- 2H-MoS2 [P63/mmc], N on S's site, 2H polytype, at the measured lattice, charge -1, atom: S with 3 Mo at 2.41 Å and 1 N at 2.74 Å, 2.7 Å from the defect: PBEsol ΔSCF on r2SCAN geometries (remark: such values missed their lab check, which had only other elements) S 2p BE shift vs. pristine crystal -0.56 eV